{"compound": "Pb2SSe", "space_group": "P3m1", "method": "DFT (PBE)", "volume [Å³/atom]": 29.6}
{"compound": "Bi2Te2S", "system": "sheet, two layers, parallel, Te over Te", "method": "HSE06@PBE", "theoretical band gap Eg [eV]": 1.21}